Formula & Symmetry & System & Functional & Computed bandgap [eV] \\
\hline
Ag$_2$GaLa$_4$Pb & R-3m & +3.6% uniaxial strain along [11-20], other dimensions held & DFT-r2SCAN & 0.0 \\
Ca$_2$In$_4$O$_9$Sr & R32 & - & GW (G0W0@PBE) & 2.9 \\
C$_{10}$H$_{10}$Cl$_4$N$_2$Pt & C2/m & - & evGW0@r2SCAN & 3.2 \\
alpha-carbon monoxide & - & at 0.5 GPa & HSE06+D3 & 7.9 \\
C$_7$Cl$_5$N & Pc & - & r2SCAN+D3(BJ) & 3.2 \\
Bi$_4$Pb$_4$Se$_5$Te$_5$ & Pm & +2.4% biaxial strain in the (001) plane, other dimensions held & HSE06@PBE & 1.0 \\
NbTa$_6$W$_5$ & Immm & -1% biaxial strain in the (001) plane & HISS & 0.0 \\
C$_8$H$_7$NSe$_2$ & P2$_1$ & - & r2SCAN+D4 & 1.2 \\